First-principles data

Fe6Co2NiPd3 (C2/m) / PET-OMat-S (machine-learned potential) / polycrystalline transverse sound velocity: 2.747 km/s / θ_D^el: 392.7 K
CdIn2S4 (I-4) / HSE06@PBE / calculated minimum direct band gap: 2.414 eV; vs observed: CdIn2S4 (Fd-3m): smallest direct gap = 2.47 eV (300 K, photovoltaic effect)
RuRh4Ga5 (P4/mmm) / PBEsol+SOC / mean density of states in a window of roughly ±0.2 eV centred on E_F: 0.277 states/eV per atom
cesium hexafluorozirconate (Cs2ZrF6) (P-3m1) / HSE06 / calculated electronic band gap: 9.28 eV
Ge5C (Imm2) / r²SCAN / V/N: 18.7 A^3/atom
Ta2NiSi2 (Immm) / SevenNet-0 (machine-learned potential) / V/N: 14.3 A^3/atom
PdPtAgGa (I4/mmm) / MS-B86bl / mean density of states in a window of roughly ±0.2 eV centred on E_F: 0.264 states/eV per atom
YZn2Ge (P4/mmm), (001)-plane biaxial strain: +1.6% / PET-OMAD-S (machine-learned potential) / frequency of the lowest Γ-point optical mode (negative values denote imaginary frequencies): 47.92 1/cm
BaSrHf2O6 (R3), strained +0.75% in shear between [0001] and [11-20] / PET-OMAD-S (machine-learned potential) / energy relative to the unstrained structure: 0.140 meV atom⁻¹ / σ_shear: 0.378 GPa
LaLu3O6 (Pmn21), -1% biaxial strain in the (100) plane / PBEsol / frequency of the lowest Γ-point optical mode (negative values denote imaginary frequencies): 51.34 1/cm / mean high-frequency relative permittivity: 5.080 / orientationally averaged refractive index in the long-wavelength limit: 2.254
Cd3Zn2S5 (R3m) / r²SCAN / calculated minimum direct band gap: 1.705 eV
PtCoSi2 (P21) / rSCAN (remark: doubtful: it includes the strain energy of another functional's geometry) / formation enthalpy: -0.34 eV per atom